Computed values

Formula	Space group	Case	Method	Remark	E_surf [J/m²]
CuSn2GaO4	C2/m	(100) surface, 5.6 Å film	PBEsol	-	0.4
TiNb(110) surface	P4/mmm	12.1 Å thick film	WC	doubtful: it includes the strain energy of another functional's geometry	2.1
Pb₂CdS₃(001) surface	Immm	12.1 Å thick film	HSE06	doubtful: it includes the strain energy of another functional's geometry	0.3
RuO₂(100) surface	C2/m	6.9 Å thick film	r2SCAN+rVV10	-	1.5
Cu₂ZrF₈(101) surface	I422	9.4 Å thick film	PBEsol	-	0.4
BaAl₂S₄(100) surface	I422	15.3 Å thick film	PBEsol	-	0.2
CdInSbS(11-20) surface	R3m	6.6 Å thick film	HSE06	doubtful: it includes the strain energy of another functional's geometry	0.3
Sr₂CuGa(11-20) surface	R3m	6.5 Å thick film	WC	doubtful: it includes the strain energy of another functional's geometry	0.8
YPt5Al2	I4/mmm	(100) surface, 8.1 Å film	optB88-vdW	doubtful: it includes the strain energy of another functional's geometry	1.8
LiPdH	P4/mmm	(110) surface, 9.7 Å film	r2SCAN	-	1.0
D023 ZrAl₃(100) surface	I4/mmm	6.0 Å thick film	EAM (force field)	-	1.0
Ti₅MoRu₄(110) surface	P4/mmm	8.6 Å thick film	r2SCAN	-	2.7